r²SCAN-D4//ωB97X-D3(BJ) run on bond scission in a free Sn(NCO)4 molecule to form Sn(NCO)3 and NCO (remark: not checked against measurements) finished: bond dissociation energy D_0 = 3.30 eV
CCSD(T)//ωB97X-D3(BJ) run on bond scission in a free MoBr(CO)2 molecule to form MoBr(CO) and CO (remark: not checked against measurements; a ground state's spin is unsure) finished: bond dissociation energy D_0 = 1.23 eV
B2GP-PLYP-D3(BJ)//ωB97X-D3(BJ) run on the gas-phase dissociation ZnMe2(PH3) → ZnMe2 + PH3 (remark: not checked against measurements) finished: bond dissociation energy D_0 = 0.07 eV
ωB97M-V//ωB97X-D3(BJ) run on H atom loss from gaseous SnH2(OH2) to form SnH(OH2) (remark: not checked against measurements) finished: bond dissociation energy D_0 = 2.75 eV
PBE0-D3(BJ)//ωB97X-D3(BJ) run on the gas-phase dissociation Al(iBu) → Al + iBu (remark: not checked against measurements) finished: bond dissociation energy D_0 = 2.69 eV
r²SCAN-D4//ωB97X-D3(BJ) run on N atom loss from gaseous BrCN to form CBr, parent molecule: cyanogen bromide (remark: not checked against measurements) finished: bond dissociation energy D_0 = 7.82 eV
PBE0-D3(BJ)//ωB97X-D3(BJ) run on bond scission in a free Ga(SiH3)3 molecule to form Ga(SiH3)2 and SiH3 (remark: not checked against measurements) finished: bond dissociation energy D_0 = 2.76 eV
B2GP-PLYP-D3(BJ)//ωB97X-D3(BJ) run on the gas-phase dissociation GaH2(PH3) → GaH2 + PH3 (remark: not checked against measurements) finished: bond dissociation energy D_0 = 0.50 eV
r²SCAN-D4//ωB97X-D3(BJ) run on bond scission in a free Zn(SiH3)2 molecule to form Zn(SiH3) and SiH3 (remark: not checked against measurements) finished: bond dissociation energy D_0 = 2.69 eV
ωB97M-V//ωB97X-D3(BJ) run on the gas-phase dissociation ZnFBr → ZnBr + F (remark: not checked against measurements) finished: bond dissociation energy D_0 = 5.13 eV
ωB97M-V//ωB97X-D3(BJ) run on the gas-phase dissociation MoCp(CO)2(NO) → MoCp(CO)2 + NO (remark: not checked against measurements; far from the other functionals) finished: bond dissociation energy D_0 = 3.09 eV
r²SCAN-D4//ωB97X-D3(BJ) run on gas-phase dissociation SiH2(NHtBu) → SiH2 + NHtBu (remark: not checked against measurements) finished: bond dissociation energy D_0 = 3.38 eV
B2GP-PLYP-D3(BJ)//ωB97X-D3(BJ) run on gas-phase dissociation GeH3(SMe) → GeH3 + SMe (remark: not checked against measurements) finished: bond dissociation energy D_0 = 3.14 eV
ωB97M-V//ωB97X-D3(BJ) run on the gas-phase dissociation SiCl3(dmae) → SiCl3 + dmae, dmae: 2-dimethylaminoethoxo (remark: not checked against measurements) finished: bond dissociation energy D_0 = 5.13 eV
PBE0-D3(BJ)//ωB97X-D3(BJ) run on bond scission in a free Zr(SH)2 molecule to form Zr(SH) and SH (remark: not checked against measurements; a ground state's spin is unsure) finished: bond dissociation energy D_0 = 4.03 eV
B2GP-PLYP-D3(BJ)//ωB97X-D3(BJ) run on the gas-phase dissociation SiCl(NHMe) → Si(NHMe) + Cl (remark: not checked against measurements) finished: bond dissociation energy D_0 = 4.46 eV
ωB97M-V//ωB97X-D3(BJ) run on gas-phase dissociation SbH2(vinyl) → SbH2 + C2H3 (remark: not checked against measurements) finished: bond dissociation energy D_0 = 2.72 eV
B2GP-PLYP-D3(BJ)//ωB97X-D3(BJ) run on the gas-phase dissociation GaMe2(NMe3) → GaMe2 + NMe3 (remark: not checked against measurements) finished: bond dissociation energy D_0 = 0.80 eV
PBE0-D3(BJ)//ωB97X-D3(BJ) run on gas-phase dissociation Ta(NtBu)(NEt2) → Ta(NtBu) + NEt2 (remark: not checked against measurements) finished: bond dissociation energy D_0 = 3.69 eV
B2GP-PLYP-D3(BJ)//ωB97X-D3(BJ) run on gas-phase dissociation TiEtCl → TiEt + Cl (remark: not checked against measurements) finished: bond dissociation energy D_0 = 5.06 eV
PBE0-D3(BJ)//ωB97X-D3(BJ) run on gas-phase dissociation Zn(OtBu)2 → Zn(OtBu) + OtBu (remark: not checked against measurements) finished: bond dissociation energy D_0 = 3.52 eV
CCSD(T)//ωB97X-D3(BJ) run on H atom loss from gaseous CHFI to form CFI (remark: not checked against measurements) finished: bond dissociation energy D_0 = 3.30 eV
r²SCAN-D4//ωB97X-D3(BJ) run on H atom loss from gaseous CHF2OCH3 to form CHF2OCH2, parent molecule: difluoromethyl methyl ether (remark: not checked against measurements) finished: bond dissociation energy D_0 = 4.03 eV
ωB97M-V//ωB97X-D3(BJ) run on gas-phase dissociation Ir(EtCp)2 → Ir(EtCp) + EtCp (remark: not checked against measurements) finished: bond dissociation energy D_0 = 4.64 eV